Computed values

At the r2SCAN level, trigonal In$_2$GaN$_3$ (P$\bar{3}$m1) (uniaxial strain ∥ [0001]: -0.75%) shows a lattice constant a of 3.201 Å, a lattice constant c of 7.797 Å, a density of 8.195 g/cm³, a mean distance to the nearest neighbour of 2.237 Å, a shortest distance from N to its first shell of neighbours of 2.180 Å and a longest distance from N to its first shell of neighbours of 2.309 Å.

According to r2SCAN, cubic Nb$_3$Rh (Pm$\bar{3}$n) has a lattice constant a of 5.148 Å, a density of 9.291 g/cm³, a mean distance to the nearest neighbour of 2.650 Å, a shortest distance from Rh to its first shell of neighbours of 2.878 Å and a longest distance from Rh to its first shell of neighbours of 2.878 Å. In experiments on it, a = 5.115 Å (A15).